Calculated properties

Within DFT (r2SCAN), a complex of substitutional boron on the aluminum site and substitutional hafnium on the aluminum site in AlN (q = +1) (remark: such values missed their lab check, which had only other elements) is found to have an initial-state ΔBE(Al 2p) vs. defect-free crystal (single atom at r = 2.6 Å from defect center) of 0.59 eV, an initial-state ΔBE(Al 2p) vs. defect-free crystal (single atom at r = 3.4 Å from defect center) of 0.44 eV, an Al 2p BE(defective) − BE(pristine), initial state only, 2-atom mean for the lower-valued of 2 kinds of site at 4.0 Å from the defect centre of 0.39 eV, an Al 2p BE(defective) − BE(pristine), initial state only, single atom, higher-valued of 2 kinds of site at 4.0 Å from the defect centre of 0.44 eV and an initial-state ΔBE(Al 2p) vs. defect-free crystal (single atom at r = 4.5 Å from defect center) of 0.30 eV.

A complex of substitutional calcium on the aluminum site and substitutional lanthanum on the aluminum site in alpha-Al2O3 (R-3c) (q = -1) was studied in DFT (r2SCAN) (remark: such values missed their lab check, which had only other elements), where its initial-state ΔBE(Al 2p) vs. defect-free crystal (single atom at r = 2.5 Å from defect center) equals -0.58 eV and its initial-state ΔBE(Al 2p) vs. defect-free crystal (single atom at r = 4.1 Å from defect center) equals -0.58 eV.